## LiHfIrSn (F-43m)
PBEsol results
volume: 16.3 Å³/atom

## LuSb2O4Cl (P4/mmm)
PBEsol results
bulk modulus: 89 GPa

## MnRh₂SeO₈ (P2/m)
PBEsol results
remark: doubtful
formation energy: -1.03 eV/atom

## TiNb₂AlC₂ (P6₃/mmc)
r2SCAN results
elastic constant C33: 345.1 GPa
elastic constant C44: 155.1 GPa
Poisson's ratio (Hill average): 0.220
longitudinal speed of sound in a polycrystal: 8.006 km/s
transverse speed of sound in a polycrystal: 4.799 km/s
elastic Debye temperature: 671.0 K